Calculated properties

According to DFT-r2SCAN, CsH4F5 (Fdd2) has an atomic volume of 13.7 Å^3/atom.

At the DFT-r2SCAN level, yttrium fluoride (Pmmn) shows a theoretical energy gap of 7.62 eV.

According to DFT-r2SCAN, RhBeAl (Pnma) has a magnetic moment per atom of 0.00 μB/atom.

At the DFT-r2SCAN level, CaB₂C (R3̄m) shows a density of 2.60 g/cm³, an energy above the convex hull of competing phases of 156 meV atom⁻¹, an E_coh of 5.78 eV atom⁻¹ and a density of states at the Fermi energy of 0.32 per eV per atom.

At the DFT-HSE06 level, Cs₆K₂₀NaF₂₇ (Fm3̄m) shows an atomic volume of 20.9 Å^3/atom.

When Cs2ThO3 (cubic) is measured, the density is 6.349 g/cm³ (theoretical (X-ray) density). According to r²SCAN+rVV10, cesium thorate (Immm) has a density of 6.74 g/cm³ and an E_coh of 5.34 eV atom⁻¹.

According to r²SCAN+rVV10, Lu₂O₂Te (I4/mmm) has a ΔHf of -3.21 eV atom⁻¹.

At the DFT-PBE level, Zn₂CoO₄ (Imma) shows a theoretical energy gap of 0.00 eV.

According to PBEsol+DMFT at 600 K with a fixed double counting, Ca₂ScFe₂Si₃ (Cmcm) (double counting: fixed, kelvin: 600) has a magnetic-ion character at the poorer band edge in DMFT, set to 0 if gapless or if a wide band determines the gap of 0.0 %.

At the DFT-r2SCAN level, U₅BN₄ (I4/m) (remark: the magnetic order is undecided) shows a magnetic moment per atom of 0.04 μB/atom.

According to DFT-r2SCAN, NiTlBi₃ (P6₃/mmc) has a ΔHf of 0.10 eV atom⁻¹.

According to r²SCAN+rVV10, SrNd₂Se₄ (I4̄2d) has a shear elastic modulus of 37 GPa and an E-modulus of 92 GPa.

According to DFT-PBE, UB (C2/m) has a ΔHf of -0.39 eV atom⁻¹.

In the lab, CaWO4 (I41/a) shows a formation enthalpy of -1684 kJ/mol (scheelite, 298 K). At the r²SCAN+U level, scheelite calcium tungstate shows a ΔHf of -2.81 eV atom⁻¹.

At the DFT-PBE level, Ba₂SiOS₃ (P2₁/m) shows an atomic volume of 25.2 Å^3/atom.

At the DFT-r2SCAN level, TiW₄C₅ (R3̄m) shows a theoretical energy gap of 0.00 eV.